DFT results

r²SCAN+rVV10 run on Zr2InN(0001)/Ho2O2Se(0001) finished: shortest nearest-neighbour distance across the interface = 2.23 angstrom, interface dipole Δ = 2.36 eV
r²SCAN+rVV10 with HSE06 band edges run on DyNiSb(100) deposited on lanthanum oxyfluoride (001) (remark: 4f levels left out) finished: ΔEv (DyNiSb relative to LaOF) = 4.01 eV, ΔEc (DyNiSb relative to LaOF) = -1.95 eV
r²SCAN+rVV10 run on AuZn(110)/dirhodium phosphide (110) finished: work of separation (WoS) = 2.71 J/m^2, shortest nearest-neighbour distance across the interface = 2.49 angstrom, work function of AuZn minus that of Rh2P = 0.02 eV
DFT (r2SCAN) run on β-Ga2O3(001)/cobalt aluminide interface finished: specific interface energy γi = -1.20 J/m^2
r²SCAN+rVV10 with HSE06 band edges run on Cmc21 Si2N2O(110) on I41/amd TiO2(101) finished: ΔEv (Si2N2O relative to TiO2) = 1.59 eV, ΔEc (Si2N2O relative to TiO2) = 4.65 eV
r²SCAN with hybrid band edges run on a-Ge0.8Sc0.2O1.9 on 4H-SiC (remark: a learned potential made the glass) finished: valence band discontinuity (barrier for holes) = 3.24 eV
dielectric-dependent PBE0 run on amorphous Y0.9Hf0.1O1.55 on Ge (remark: a learned potential made the glass; this method failed its lab check) finished: theoretical energy gap of the insulator = 5.746 eV
r²SCAN+rVV10 with dielectric-dependent hybrid r²SCAN band edges run on cubic cadmium selenide (110) deposited on gallium antimonide (110) finished: ΔEv (CdSe relative to GaSb) = -1.63 eV
r²SCAN+rVV10 run on copper(100)/disilicon dinitride oxide (110) (remark: this method failed a lab check: work of separation) finished: work of separation (WoS) = 1.93 J/m^2
DFT (r2SCAN) run on a-Hf0.8Sr0.2O1.31N0.33 on 4H-SiC (remark: a learned potential made the glass) finished: density of the dielectric = 8.069 g/cm^3, electronic contribution to the insulator's dielectric constant = 4.310
r²SCAN+rVV10 run on Nb(110) on LiYF4(112) (scheelite structure) finished: interfacial distance = 2.09 angstrom
r²SCAN+rVV10 run on iron rhodium (100)/Ba3P4(100) finished: shortest nearest-neighbour distance across the interface = 2.33 angstrom, interface dipole Δ = 0.68 eV
r²SCAN+rVV10 run on triiron silicide (100)/titanium aluminide (001) finished: work of separation (WoS) = 5.46 J/m^2, shortest nearest-neighbour distance across the interface = 2.53 angstrom, work function of Fe3Si minus that of TiAl = -0.45 eV
r²SCAN+rVV10 run on yttrium oxyfluoride (0001)/cobalt disilicide (111) (remark: this method missed its lab check) finished: out-of-plane ε∞ of the film = 3.11
r²SCAN+rVV10 run on Fe3Al2Si4(001)/magnesium cyanamide (01-12) (remark: this method failed a lab check: work of separation) finished: work of separation (WoS) = 1.08 J/m^2
HSE06 + SOC run on interface of ZnxCd1−xS (x = 0.3125) with GaAs1−xSbx (x = 0.0625), (110) orientation, at the in-plane lattice constant of GaAs (remark: this method failed a lab check: barrier for electrons) finished: ΔEc (GaAs0.9375Sb0.0625 relative to Zn0.3125Cd0.6875S) = 0.354 eV